First-principles data

MgZn3O4 in P3m1, -0.5% biaxial strain in the (0001) plane by rigid-ion Morse (force field) => energy relative to the unstrained structure 0.330 meV per atom, mean in-plane stress σ∥ (positive = tensile) -0.901 GPa
ordered Ga0.75Al0.25As in P3m1, uniaxial ε_[0001] = +3.6%, ε⊥ = 0 by SevenNet-0+D3(BJ) (machine-learned potential) => energy relative to the unstrained structure 10.99 meV per atom, uniaxial stress (+ tensile, − compressive) 4.197 GPa
ordered In0.75Ga0.25Se0.5S0.5 in P3m1, +3% (0001) biaxial strain by PET-MAD-S 1.6+D3(BJ) (machine-learned potential) => energy relative to the unstrained structure 13.46 meV per atom, mean in-plane stress σ∥ (positive = tensile) 2.560 GPa
Ba2SrTi3O9 in Cm, +1.5% (001) biaxial strain by SevenNet-l3i5 (machine-learned potential) => energy relative to the unstrained structure 1.968 meV per atom, mean in-plane stress σ∥ (positive = tensile) 1.582 GPa
ordered Ba0.5Ca0.5AuSi in Pmm2, uniaxial ε_[001] = -4.5%, ε⊥ = 0 by DFT-PBEsol (remark: doubtful) => energy relative to the unstrained structure 22.34 meV per atom
Mg2ZnO3 in P-3m1, +1% biaxial strain in the (0001) plane by PET-OMat-S (machine-learned potential) => energy relative to the unstrained structure 2.092 meV per atom, mean in-plane stress σ∥ (positive = tensile) 3.356 GPa
CdTeMoO6 in P-421m, +2.4% biaxial strain in the (001) plane by rev-vdW-DF2 => energy relative to the unstrained structure 7.666 meV per atom, mean in-plane stress σ∥ (positive = tensile) 3.721 GPa
NbNO in I41md, +3% biaxial strain in the (001) plane, other dimensions held by DFT-PBEsol => energy relative to the unstrained structure 36.10 meV per atom, mean in-plane stress σ∥ (positive = tensile) 14.26 GPa
ordered In0.5Ga0.5N in P-4m2, uniaxial ε_[001] = +4.5%, ε⊥ = 0 by DFT-PBEsol => energy relative to the unstrained structure 17.61 meV per atom, uniaxial stress (+ tensile, − compressive) 9.498 GPa
Si5GeN8 in Pm, +1.5% biaxial strain in the (001) plane, other dimensions held by SevenNet-l3i5+D3(BJ) (machine-learned potential) => energy relative to the unstrained structure 7.512 meV per atom, mean in-plane stress σ∥ (positive = tensile) 7.280 GPa
TiNbAlC in P-3m1, [1-100] axis strained uniaxially by +1.2% by DFT-PBE => energy relative to the unstrained structure 1.689 meV per atom, uniaxial stress (+ tensile, − compressive) 3.218 GPa
hexagonal WN in P-6m2, +1.5% (0001) biaxial strain by PET-MAD-S 1.6 (machine-learned potential) => energy relative to the unstrained structure 7.189 meV per atom, mean in-plane stress σ∥ (positive = tensile) 7.270 GPa
ordered CoGe0.5Si0.5 in P21, [100] axis strained uniaxially by +2% by CHGNet 0.3.0+D3(BJ) (machine-learned potential) => energy relative to the unstrained structure 1.431 meV per atom, uniaxial stress (+ tensile, − compressive) 1.841 GPa
BiSbSeTe2 in C2/m, -1.5% (100) biaxial strain by PET-MAD-S 1.6+D3(BJ) (machine-learned potential) => energy relative to the unstrained structure 2.645 meV per atom, mean in-plane stress σ∥ (positive = tensile) -0.925 GPa
InAl5P6 in Cm, [010] axis strained uniaxially by -1% by GFN1-xTB (tight binding) => energy relative to the unstrained structure 0.653 meV per atom, uniaxial stress (+ tensile, − compressive) -0.947 GPa
ordered GeS0.5Se0.25Te0.25 in Pm, +1% (001) biaxial strain by DFT (LDA) => energy relative to the unstrained structure 1.184 meV per atom, mean in-plane stress σ∥ (positive = tensile) 1.035 GPa
ordered Sn0.25Ge0.375Si0.375 in Cm, uniaxial ε_[100] = +1%, ε⊥ = 0 by GFN1-xTB (tight binding) => energy relative to the unstrained structure 0.992 meV per atom, uniaxial stress (+ tensile, − compressive) 1.212 GPa
ordered Y3Sc0.5Ga0.5N4 in C2/m, [010] axis strained uniaxially by +3% by DFT-PBEsol => energy relative to the unstrained structure 9.199 meV per atom, uniaxial stress (+ tensile, − compressive) 7.136 GPa
Ti4CoNi3Si4 in Pm, -2% biaxial strain in the (001) plane by MACE-MPA-0 (machine-learned potential) => energy relative to the unstrained structure 8.980 meV per atom, mean in-plane stress σ∥ (positive = tensile) -5.596 GPa
NbWSe3S, two-dimensional structure, in-plane εxx = εyy = +1.6% by CHGNet 0.3.0 (machine-learned potential) => energy relative to the unstrained structure 5.400 meV per atom, mean in-plane stress (σxx + σyy)/2 (negative in compression) 1.581 N/m
ordered InP0.6As0.4 in I-4m2, uniaxial ε_[100] = +1%, ε⊥ = 0 by MACE-MPA-0 (machine-learned potential) => energy relative to the unstrained structure 0.883 meV per atom, uniaxial stress (+ tensile, − compressive) 1.008 GPa
CuInW2O8 in P2, uniaxial ε_[001] = +2%, ε⊥ = 0 by DFT-PBE => energy relative to the unstrained structure 3.470 meV per atom, uniaxial stress (+ tensile, − compressive) 4.510 GPa
4H-SiC, +1.5% (0001) biaxial strain by DFT-PBE => energy relative to the unstrained structure 8.237 meV per atom, mean in-plane stress σ∥ (positive = tensile) 8.193 GPa
C15 CaNi2, biaxially strained by +2.4% in the (001) plane, cell otherwise fixed by PET-OMAD-S (machine-learned potential) => energy relative to the unstrained structure 11.03 meV per atom, mean in-plane stress σ∥ (positive = tensile) 4.751 GPa